According to HSE06, CoIr3Ru (C2/m) has a theoretical band gap of 0.00 eV.
According to PBEsol, the (11-20) surface of U2PN2 (P-3m1) (7.5 Å film) has a theoretical band gap of 0.00 eV.
At the HISS level, BaCrF8Sr2(110) surface (P-1) (t_film = 7.1 Å) shows a theoretical band gap of 5.75 eV.
According to PBEsol, F6SrZn2 (P-31m) has a theoretical band gap of 4.52 eV.
According to rev-vdW-DF2, Ag2F4ORuS (Cm) has a theoretical band gap of 0.18 eV.
At the HSE06 level, Ag2BInS4(100) surface (I-4) (t_film = 11.1 Å) shows a theoretical band gap of 2.25 eV.
At the r2SCAN0 level, Cs2Ca2AsSb (P4mm) shows a theoretical band gap of 3.13 eV.
At the LDA level, CdPb2S5Sn2(11-20) surface (R-3m) (t_film = 6.1 Å) shows a theoretical band gap of 0.00 eV.